First-principles data

AsGa, B_Ga-Cu_Ga associate, charge state -2, Cs symmetry by PBEsol at r²SCAN's lattice -> mean B–As distance over 4 neighbors of the defect B atom in a 64-site cell with one k-point 2.167 angstrom